{"formula": "monoclinic ordered Zr0.25Ti0.75Si", "sg": "Pm, #6", "case": "-3.6% uniaxial strain along [100]", "xc": "LAK", "density of states within about 0.2 eV of the Fermi energy [states/eV per atom]": 0.241}
{"formula": "tetragonal Al2CuTa", "sg": "I4/mmm, #139", "xc": "TPSS", "density of states within about 0.2 eV of the Fermi energy [states/eV per atom]": 1.081, "avg. Fermi velocity vF [10⁵ m/s]": 2.782}
{"formula": "orthorhombic Ni3Mn2CrP3", "sg": "Amm2, #38", "case": "-1% biaxial strain in the (010) plane", "xc": "PBEsol", "density of states within about 0.2 eV of the Fermi energy [states/eV per atom]": 0.744, "spin polarization P close to the Fermi level [%]": -25.00, "largest local spin magnetic moment μ_spin [μB]": 2.391, "energy relative to the unstrained structure [meV atom⁻¹]": 2.093, "average in-plane normal stress (+ tensile, − compressive) [GPa]": -2.869}
{"formula": "Hf3Te4", "sg": "R-3m", "case": "-1.5% biaxial strain in the (0001) plane", "xc": "PBE+D3(BJ)", "density of states within about 0.2 eV of the Fermi energy [states/eV per atom]": 0.835, "average in-plane normal stress (+ tensile, − compressive) [GPa]": -1.208}
{"formula": "trigonal Sn3Ge2C", "sg": "P3m1, #156", "case": "-3.6% biaxial strain in the (0001) plane", "xc": "optB88-vdW", "density of states within about 0.2 eV of the Fermi energy [states/eV per atom]": 0.296, "energy relative to the unstrained structure [meV atom⁻¹]": 25.46, "average in-plane normal stress (+ tensile, − compressive) [GPa]": -4.919}
{"formula": "GeBiSbTe4", "sg": "R3m", "case": "+1.6% uniaxial strain along [1-100], other dimensions held", "xc": "rev-vdW-DF2", "remark": "doubtful", "density of states within about 0.2 eV of the Fermi energy [states/eV per atom]": 0.173}
{"formula": "orthorhombic TiTaSi2", "sg": "Cmmm, #65", "case": "+1.6% biaxial strain in the (010) plane", "xc": "PBE", "density of states within about 0.2 eV of the Fermi energy [states/eV per atom]": 0.520, "energy relative to the unstrained structure [meV atom⁻¹]": 8.433, "average in-plane normal stress (+ tensile, − compressive) [GPa]": 5.243}
{"formula": "monoclinic Mo3NbTa", "sg": "Cm, #8", "xc": "PW91", "density of states within about 0.2 eV of the Fermi energy [states/eV per atom]": 0.542}
{"formula": "IrPt3Si4", "sg": "Pm", "case": "-2% uniaxial strain along [001]", "xc": "PBE", "density of states within about 0.2 eV of the Fermi energy [states/eV per atom]": 0.236, "energy relative to the unstrained structure [meV atom⁻¹]": 4.134, "uniaxial stress (+ tensile, − compressive) [GPa]": -4.313}
{"formula": "tetragonal Cu2CdO3", "sg": "I-4m2, #119", "xc": "PBEsol", "density of states within about 0.2 eV of the Fermi energy [states/eV per atom]": 0.999, "largest local spin magnetic moment μ_spin [μB]": 0.000}
{"formula": "cubic NiFeV6", "sg": "Pm-3, #200", "xc": "LDA", "density of states within about 0.2 eV of the Fermi energy [states/eV per atom]": 0.857}
{"formula": "monoclinic ordered PtGe0.5Si0.5", "sg": "P21/m, #11", "xc": "PBE", "density of states within about 0.2 eV of the Fermi energy [states/eV per atom]": 0.269}
{"formula": "rhombohedral Nb3TaC3", "sg": "R3m, #160", "case": "+1.5% biaxial strain in the (0001) plane", "xc": "PBEsol", "density of states within about 0.2 eV of the Fermi energy [states/eV per atom]": 0.389}
{"formula": "orthorhombic VTi2WSi4", "sg": "Pmm2, #25", "xc": "WC", "density of states within about 0.2 eV of the Fermi energy [states/eV per atom]": 0.514}
{"formula": "hexagonal SnSTe", "sg": "P63mc, #186", "xc": "r²SCAN+D3(BJ)", "density of states within about 0.2 eV of the Fermi energy [states/eV per atom]": 0.508}
{"formula": "trigonal Ta2N3", "sg": "P-3m1, #164", "case": "on the lattice of V2N3", "xc": "r²SCAN", "density of states within about 0.2 eV of the Fermi energy [states/eV per atom]": 0.245}